Computed values

At the LAK on r²SCAN geometries level, an O atom (bonded to 2 In, 1 Ga and 1 Zn; 3.45 Å from the defect) at an O vacancy (charge +2; the missing O was bonded to 2 In and 1 Ga; nearest metals In at 2.0 Å, Ga at 2.1 Å, Ga at 2.5 Å, In at 2.7 Å and Ga at 3.3 Å) in amorphous InGaZnO$_4$ cooled from the melt at 3 K/ps (remark: such values missed their lab check; a learned potential made the glass) shows a C_Q (e²qQ/h) of ¹⁷O of -1.74 MHz. At the harmonic transition-state theory on rev-vdW-DF2 level, the reaction Ru(acac)3* → Ru(acac)2* + acac* on Ru(0001) precovered with 12.6 Si per nm² (1.59 nm² cell, acac: acetylacetonate) (remark: this method missed its lab check on clean surfaces' barriers; the layer has a lower arrangement that the search missed; the search may have missed a lower arrangement of the layer; the path may rise further; only an estimate, as no saddle converged; may be too fast, as any rise to the separated fragments isn't counted) shows a log10 of the probability of reaction per surface impingement from the gas at 300 °C of -5.6. According to HSE06-D3(BJ)//r²SCAN+rVV10, the reaction O-GaEt2* + N2O → O-GaEt(OEt)* + N2 (oxidant's insertion; following O-H* + GaEt3 → O-GaEt2* + C2H6; the grafted Ga is bonded to one O and one OH of the surface) on hydroxylated β-Ga$_2$O$_3$(010) with 5.8 terminal and 5.8 bridging OH/nm² (1.37 nm² surface cell) (remark: not checked against measurements) has a binding energy before reaction (negative if bound) of -0.31 eV, an E$_{rxn}$ (separated products vs. separated reactants) of -3.27 eV, an energy of the separated products relative to the separated reactants, at the best site found of -3.70 eV, a reaction energy from separated reactants to adsorbed products, before desorption of -3.47 eV and an energy needed to release the adsorbed product into the gas phase of 0.20 eV. At the LC-ωPBE-D3(BJ)/SMD//B3LYP-D4 level, HF-induced splitting of Zn(OH)(H$_2$O)$_2$-SH (ZnS model cluster) at its Zn–S bond under aqueous conditions (1 M etchant, 3 more waters treated explicitly, bond from the metal to the incoming group forms first) (remark: this method missed its lab check; the change with temperature is unreliable; the metal has fewer neighbors than in many solids, so may react far more easily than its film; the metal may hold too few waters; ωB97M-V's barriers on metals are below measured ones) shows a decadic logarithm of the Eyring–Polanyi rate per bond in s⁻¹ at 80 °C with etchant at 1 mol dm⁻³ of 1.7. At the r²SCAN+rVV10 level, the band of the antisymmetric deformation of CH3 bonded to Hf (mixed with the bend of CH bonded to two C and Hf; 2 modes per cell) at the reacting site after the step O-H* + Hf(MeCp)2Me(OMe) → O-Hf(MeCp)Me(OMe)* + MeCpH on α-cristobalite SiO$_2$(101) slab bearing 4.9 single silanols (≡Si-OH) per square nanometer of surface (cell area 1.6 nm²) (remark: the product may have lower forms) shows a fraction of the band's vibrational character from the assigned motion of 64 %. According to r²SCAN+rVV10//rev-vdW-DF2, the reaction SiH2I2* → SiH2I* + I* on Si-terminated MnP-type RhSi(011) (axes b < a < c) precovered with 4.4 PF3 per nm² (surface cell area 1.58 nm²) (remark: the same calculation in rev-vdW-DF2 missed its lab check on clean surfaces' barriers; it binds differently on the clean surface) has a transition-state destabilisation relative to the clean surface, both energies referenced to the gas (positive = less stable) of 0.95 eV. According to HSE06-D3//r²SCAN+rVV10, CO on clean Ge(111)-(2×2) with adatoms and rest atoms (coverage 0.60 per nm², reacted: its C on 2 Ge, inserted into a surface bond, and in the surface 1 Ge-Ge bond opened) (remark: the same calculation in r2SCAN+rVV10 missed its lab check; other products may be lower) has a reaction energy for chemisorption from the gas, with reaction at the surface (negative = exothermic) of -0.37 eV. According to rev-vdW-DF2, H$_2$O/Rh(211) (methylcyclopentadienyl precoverage 1.7 nm⁻²) (surface cell area 1.78 nm²) (remark: this method missed its lab check on clean surfaces; the layer rearranges into a lower form than its reference) has an adsorption energy (negative values indicate binding) of -0.54 eV. At the LAK on r²SCAN geometries level, the O atom (of those within 4 Å) whose 1s level changes most at an O vacancy holding one H (charge +1) in amorphous In-Ga oxide (In:Ga = 1:2) (remark: such values missed their lab check; a learned potential made the glass; some sites aren't minima in HSE06; some sites include a lasting rearrangement of the glass) shows an absolute value of C_Q(¹⁷O), averaged over 24 sites of 4.56 MHz, a ¹⁷O NMR quadrupolar coupling magnitude abs(C_Q), lowest of 24 sites of 2.01 MHz, a 24-site maximum of the magnitude of C_Q = eQV_zz/h for O-17 of 6.39 MHz, a standard deviation (1σ) of the magnitude of the ¹⁷O quadrupolar coupling constant C_Q over 24 sites of 1.19 MHz, a size of the quadrupole coupling C_Q of ¹⁷O, mean over the 6 sites where it's bonded to 3 Ga of 5.18 MHz and a ¹⁷O NMR quadrupolar coupling magnitude abs(C_Q), averaged over the 3 sites with 2 O–In and 1 O–Ga bonds each of 5.13 MHz. According to rev-vdW-DF2, the reaction AlH$_2$Br* → AlHBr* + H* on Al-terminated D023-ZrAl$_3$(110) (remark: this method missed its lab check) has a forward barrier E$_a$,fwd, referenced to the adsorbed reactant of 0.35 eV and a TS energy vs. gas-phase reactant of -1.85 eV. According to r²SCAN+rVV10, the reaction 1/2 O2(g) → O(surface) on initially unpassivated palladium (111) surface with oxygen adsorbed to an areal density of 3.8 atoms/nm² (0.79 nm² surface cell) (remark: this method missed its lab check; its electronic state is in doubt; r2SCAN+rVV10's magnetism here may be an artefact) has a mean differential reaction energy over the range from zero to this coverage of -1.38 eV and a coverage-averaged reaction energy, 1.3 nm⁻² → this coverage of -1.40 eV. According to LDA on rescaled PBEsol geometries, the step edge parallel to [$\bar{1}$2$\bar{1}$0] between (10$\bar{1}$0) terraces of Co (cobalt metal) (P6$_3$/mmc, no. 194) (vicinal surface: (30$\bar{3}$1), unreconstructed, step height: one layer, terrace width: 11.9 Å, terrace termination: short d$_{12}$, edge termination: lowest PBEsol energy, min. CN: 8 (Co)) (remark: the same calculation in r2SCAN+rVV10 missed its lab check) has a step formation energy E$_{step}$ per unit cell along the step of 334 meV and a ledge energy per unit length of 137.5 meV/Å.